Computed values

Compound & System & Functional & Remark & Result \\
\hline
amorphous SiO$_2$ with 4.1 OH/nm² & reaction O-H* + HfCl4 → O-HfCl3* + HCl at a full inhibitor layer of butyl(dimethylamino)dimethylsilane (bound by SiMe2(nBu)(NMe2) + H* → SiC6H15* + C2H7N; 2.1 per nm²), less one molecule per cell,, 1.45 nm² cell & optB88-vdW//r2SCAN+rVV10 & not checked against measurements; one patch of a glass that a learned potential made; the slab has a lower form & transition-state energy relative to the separated reactants -0.49 eV; energy barrier with respect to the adsorbed state 0.54 eV; ΔE$_{TS}$ = E$_{TS}$(with inhibitor) − E$_{TS}$(without inhibitor), best site on each surface 0.20 eV; reaction energy before product desorption, relative to the separated reactants -0.86 eV; net reaction energy with reactants and products at infinite separation -0.50 eV \\
amorphous Al$_2$O$_3$ with 7.2 OH/nm² & reaction O-[C4H12NSi]* + WCl5 → O-WCl4* + [C4H12NSi]Cl at a full inhibitor layer of bis(dimethylamino)dimethylsilane (bound by SiMe2(NMe2)2 + H* → SiC4H12N* + C2H7N; 1.8 per nm²), less one molecule per cell,, 1.11 nm² cell & optB88-vdW//r2SCAN+rVV10 & not checked against measurements; an unconfirmed saddle; one patch of a glass that a learned potential made; other bonds change too; the slab has a lower form & transition-state energy relative to the separated reactants -1.12 eV; energy barrier with respect to the adsorbed state 0.81 eV \\
organosilica glass (SiCOH) with Si:CH3 = 3:2 (model composition Si$_{27}$C$_{18}$O$_{45}$H$_{54}$) & reaction Si-CH3 + H2S → Si-SH + CH4 of one molecule with one Si-CH3 bond, at one 1.85 Å bond picked as typical, with the attacked Si bonded to 3 O and 1 C, and the leaving C to 3 H and 1 Si at angles of 108°, 112° and 113° to the bond & PBE0-D3(BJ) on r2SCAN+rVV10 geometries & barely checked against measurements; the glass is a bond-switching model; probably about 0.2 eV too low, to judge by coupled cluster on molecules & E$_{TS}$ (vs. free gas + empty glass) 2.35 eV; E$_a$ (from the molecule's lowest state next to the bond) 2.67 eV \\
Ru(0001) (clean surface) & reaction Hf(NMe2)4 → C8H23HfN4* + H* (by C-H scission; Hf(NMe2)4 = tetrakis(dimethylamido)hafnium) at a full inhibitor layer of trichloro(propyl)silane (bound by Si(nPr)Cl3 → SiC3H7Cl* + 2 Cl*; 1.3 per nm²), less one molecule per cell,, 1.57 nm² cell & optB88-vdW//r2SCAN+rVV10 & not checked against measurements; the inhibitors move aside, over an unknown barrier & transition-state energy relative to the separated reactants -2.74 eV; energy barrier with respect to the adsorbed state 0.54 eV; ΔE$_{TS}$ = E$_{TS}$(with inhibitor) − E$_{TS}$(without inhibitor), best site on each surface -0.01 eV; reaction energy before product desorption, relative to the separated reactants -3.56 eV \\
monoclinic ZrO$_2$(-111), hydroxylated (4.5 bridging OH per nm²) & reaction O-H* + Hf(NO3)4 → O-Hf(NO3)3* + HNO3, 1.33 nm² cell & rev-vdW-DF2//r2SCAN+rVV10 & r2SCAN+rVV10 missed its lab check on barriers; a higher saddle may lie on the way; a lower path may exist; the saddle may be that of another motion & transition-state energy relative to the separated reactants -1.54 eV \\
Mo(110) (clean surface) & reaction MoO2(acac)2 → C10H13MoO6* + H* (by C-H scission; MoO2(acac)2 = bis(acetylacetonato)dioxomolybdenum) at a full inhibitor layer of (dimethylamino)trimethylsilane (bound by SiMe3(NMe2) → SiC5H14N* + ½ H2; 2.0 per nm²), less one molecule per cell,, 1.54 nm² cell & rev-vdW-DF2//r2SCAN+rVV10 & not checked against measurements; its electronic state is in doubt & transition-state energy relative to the separated reactants -4.92 eV; energy barrier with respect to the adsorbed state 0.19 eV; ΔE$_{TS}$ = E$_{TS}$(with inhibitor) − E$_{TS}$(without inhibitor), best site on each surface 0.91 eV; reaction energy before product desorption, relative to the separated reactants -5.53 eV \\
amorphous Si3N4 with 4.3 NH2 and 4.3 NH per nm² & reaction N-H* + HfCp(NMe2)3 → N-Hf(C5H5)(NMe2)2* + HNMe2 (HfCp(NMe2)3 = (cyclopentadienyl)tris(dimethylamido)hafnium) at a full inhibitor layer of pivalic acid (bound by tBuCOOH + NH2* → C5H9O2* + NH3; 3.4 per nm²), 1.16 nm² cell & rev-vdW-DF2//r2SCAN+rVV10 & not checked against measurements; from a constrained structure, not a true saddle; its edge-sharing tetrahedra may be unusually reactive; one patch of a glass that a learned potential made; the slab has a lower form & transition-state energy relative to the separated reactants 9.89 eV; energy barrier with respect to the adsorbed state 10.56 eV; ΔE$_{TS}$ = E$_{TS}$(with inhibitor) − E$_{TS}$(without inhibitor), best site on each surface 10.19 eV \\
Si$_{30}$C$_{10}$O$_{55}$H$_{30}$ supercell representing OSG (SiCOH) with 1 terminal methyl per 3 Si & reaction Si-CH3 + H2 → Si-H + CH4 of one molecule with one Si-CH3 bond, at one 1.83 Å bond picked as typical, with the attacked Si bonded to 3 O and 1 C, and the leaving C to 3 H and 1 Si at angles of 110°, 111° and 112° to the bond & rev-vdW-DF2 on r2SCAN+rVV10 geometries & barely checked against measurements; the glass is a bond-switching model; other bonds change too; probably about 0.2 eV too low, to judge by coupled cluster on molecules & E$_{TS}$ (vs. free gas + empty glass) 2.92 eV; E$_a$ (from the molecule's lowest state next to the bond) 2.90 eV \\